GdBiO3 (R-3, #148) | r2SCAN, with HSE06's ε∞ | total (electronic + ionic) dielectric constant 26.7
wurtzite indium phosphide | r2SCAN+rVV10 | volumetric mass density 4.75 g/cm3 | energy relative to competing phases -247 meV atom⁻¹ | atomization energy per atom 3.44 eV atom⁻¹; vs expt.: InP (F-43m): cohesive energy 3.48 eV per atom; InP (cubic, F-43m): density 4.79 g/cm³
Cu2CdSn3S8 (R-3m, #166) | r2SCAN+rVV10 | modulus of rigidity (G) 27 GPa | elastic modulus 69 GPa
ferroelectric LiTaO3 (R3c), Zr on Ta's site | r2SCAN, against HSE06's band edges | donor CTL below the CB minimum 4.45 eV | acceptor level above the VBM 1.04 eV | min(E_T − E_V, E_C − E_T) for the deepest defect level 1.04 eV
ordered W0.0625Mo1.9375O3 (R3, #146) | r2SCAN+U | modulus of rigidity (G) 58 GPa | elastic modulus 159 GPa
InAl3As4 (P-43m), (331) surface | r2SCAN+rVV10 (remark: may be polar) | specific surface energy 1.08 J m⁻²
TlBSe3 (Cc, #9) | r2SCAN+rVV10 | ionisation energy of a hydrogen-like donor 18.1 meV | a_B* of a hydrogen-like donor 21.1 Å | total (electronic + ionic) dielectric constant ε_0 for screening of a point charge 19.3
tetragonal copper(I) sulfide(102) slab | DFT-r2SCAN | specific surface energy 0.37 J m⁻²
AgSnTe2 (R-3m, #166) | r2SCAN+rVV10 | magnetic moment 0.00 μ_B/atom
In4Sb2Se9 (P21/m) | a calculation of effective masses (r2SCAN on HSE06+D3's structure, without spin-orbit coupling) | conduction-band density of states effective mass 0.54 m_0 | hole density-of-states effective mass 1.77 m_0 | direction-averaged hole mass 1.01 m_0 | smallest vertical gap to the next band up among states near the conduction band edge 0.10 eV | effective electron mass m_n* in the direction of lowest mass 0.18 m_0 | r2SCAN electron effective mass along the heaviest direction 0.81 m_0
CsCl-type RhIn (Pm-3m), (221) surface | DFT-r2SCAN | specific surface energy 1.41 J m⁻²
ZrGa15Bi8P8 (C2, #5) | r2SCAN+rVV10 (remark: the magnetic order is undecided) | magnetic moment 0.03 μ_B/atom
tellurite (tellurium dioxide) | r2SCAN+D4 | formation energy -1.10 eV atom⁻¹; vs expt.: formation enthalpy -77.1 kcal/mol (tellurite)
Ag3CdF6 (P21/c, #14) | r2SCAN+rVV10 | formation energy -1.59 eV atom⁻¹
Ag4SnSe5 (I4/m, #87) | DFT-r2SCAN | magnetic moment 0.00 μ_B/atom
CsInP2S7 (C2) | DFT-HSE06 | calculated min. direct gap 3.25 eV | calculated band gap in the presence of spin-orbit coupling 3.24 eV | volumetric mass density 2.82 g/cm3 | energy relative to competing phases -16 meV atom⁻¹